Calculated properties

Compound & Space group & System & Theory & Remark & Result \\
\hline
orthorhombic Mg5MnPt6 & Immm & neutral Pt vacancy (next to 6 Mg, 2 Mn and 4 Pt), 24-atom simulation cell & r²SCAN & - & near-Fermi-level density of states (DOS, window half-width ≈ 0.4 eV) 0.263 states/eV per atom; spin polarization near EF -6.47 %; M_tot per cell 9.102 μB; highest spin moment of any atom 4.237 μB \\
cubic V6AlSn & Pm-3 & - & LDA & doubtful: the average over energy may be far from the value at the Fermi level itself, and can even change the other way & near-Fermi-level density of states (DOS, window half-width ≈ 0.4 eV) 1.442 states/eV per atom \\
monoclinic La2Zn5Sn & P2_1/m & - & OFR2 & - & near-Fermi-level density of states (DOS, window half-width ≈ 0.4 eV) 0.473 states/eV per atom \\
trigonal Ag2Cu2Al & P3m1 & Au incorporated on the Cu sublattice (site 4 of 4), x_Au = 6.25% & HISS & - & near-Fermi-level density of states (DOS, window half-width ≈ 0.4 eV) 0.214 states/eV per atom \\
hexagonal Ni3AgIn2 & P-6m2 & Zn incorporated on the In sublattice (6-fold site), on 1 of 12 sublattice sites & HISS & - & near-Fermi-level density of states (DOS, window half-width ≈ 0.4 eV) 0.403 states/eV per atom \\
D03 Fe3Ge & - & Ag incorporated on the Fe sublattice (next to 4 Fe and 4 Ge), x_Ag = 16.7% & HSE & - & near-Fermi-level density of states (DOS, window half-width ≈ 0.4 eV) 0.254 states/eV per atom; spin polarization near EF -16.75 %; M_tot per cell 13.79 μB; highest spin moment of any atom 2.991 μB \\
hexagonal Sr2Zn2GeSn & P-6m2 & Al incorporated on the Ge sublattice, on 1 of 4 sublattice sites & GGA-PBEsol & - & near-Fermi-level density of states (DOS, window half-width ≈ 0.4 eV) 0.317 states/eV per atom \\
tetragonal La2IrO5 & I-4 & N incorporated on the O sublattice (next to 1 Ir), on 1 of 20 sublattice sites & HSE & - & near-Fermi-level density of states (DOS, window half-width ≈ 0.4 eV) 0.024 states/eV per atom; spin polarization near EF -41.76 %; M_tot per cell 1 μB; highest spin moment of any atom 1.443 μB \\
orthorhombic VRuCoNi & Pmmm & - & SCAN & doubtful & near-Fermi-level density of states (DOS, window half-width ≈ 0.4 eV) 0.640 states/eV per atom; spin polarization near EF -14.78 %; highest spin moment of any atom 1.635 μB \\
Ti5Te4 & I4/m & - & HSEsol & - & near-Fermi-level density of states (DOS, window half-width ≈ 0.4 eV) 0.549 states/eV per atom \\
D03-ordered Fe3Al & - & Hf incorporated on the Al sublattice, on 1 of 8 sublattice sites & mBEEF & - & near-Fermi-level density of states (DOS, window half-width ≈ 0.4 eV) 0.781 states/eV per atom; spin polarization near EF -51.96 %; M_tot per cell 58.88 μB; highest spin moment of any atom 2.628 μB \\
monoclinic Ca2Pd2AsP & Cm & - & GGA-PBEsol & - & near-Fermi-level density of states (DOS, window half-width ≈ 0.4 eV) 0.444 states/eV per atom; E_mix (ref. CaPdAs and CaPdP, both P-6m2) 1.596 meV atom⁻¹ \\